Simulation summary

amorphous InGaZnO4 (cooled at 270 K/ps), In atom (with a share of the trapped electrons; neighbours O at 2.05, 2.13, 2.26 and 2.32 Å; nearest metal In at 2.76 Å; 2.5 Å from the defect) at interstitial H (charge -1; as a hydroxyl; nearest metals In at 2.5 Å, In at 2.5 Å, In at 2.8 Å, Zn at 2.8 Å and In at 3.0 Å) by r²SCAN (remark: such values missed their lab check, which had only other elements; a learned potential made the glass; metals trap two of the electrons, and in HSE06 such forms are almost never as stable as charge +1) → QCC C_Q for In-115 271 MHz, asymmetry η_Q of the quadrupole coupling tensor 0.84